At the DFT-r2SCAN level, HfRhIrIn (#216) shows a ΔE<sub>f</sub> of -0.79 eV atom⁻¹.

At the r²SCAN+rVV10 level, BaGdCuSe<sub>2</sub>S (#63) shows an electric field gradient V<sub>zz</sub> at Ba of -1.42 ×10²¹ V/m², an EFG asymmetry parameter η at the Ba site of 0.13, an absolute value of eQV_zz/h at the barium nucleus of 8.11 MHz, a highest pure quadrupole resonance frequency of barium of 4.06 MHz, an electric field gradient V<sub>zz</sub> at Gd of -3.66 ×10²¹ V/m² and an EFG asymmetry parameter η at the Gd site of 0.63.